| Crystal | Symmetry | Theory | Real part of the dielectric constant at a wavelength of 633 nm | Im(ε) at 633 nm |
|---|---|---|---|---|
| Ag5 Au2 Zn4 | C2/m | DFT (r2SCAN) | -18 | 6.2 |
| Ca2Pt9Ga6 | P6/mmm | DFT (r2SCAN) | -8.1 | 17 |
| P1 Pt1 Y1 | P6_3/mmc | DFT (r2SCAN) | 0.29 | 9.1 |
| CaY2Au4In | R-3m | DFT (r2SCAN) | -8.2 | 15 |
| Au1 Ge1 Sc1 | P-62m | DFT (r2SCAN) | 10 | 20 |
| As1 Au1 Sc2 | Cmcm | DFT (r2SCAN) | 7.8 | 15 |
| La4 Mg3 | I4/mmm | DFT (r2SCAN) | -13 | 20 |
| Mg1 Nd2 Ni2 | P4/mbm | DFT (r2SCAN) | -5.6 | 22 |
| In8 Mg1 Sr2 | P4/mmm | DFT (r2SCAN) | -22 | 15 |
| Ag5 F2 Se1 | Cm | DFT (r2SCAN) | 6.1 | 12 |
| Al8 Hf3 Nb1 | R3m | DFT (r2SCAN) | 5.5 | 31 |
| Al4 Ir3 Mn1 | Pmmm | DFT (r2SCAN) | 0.30 | 14 |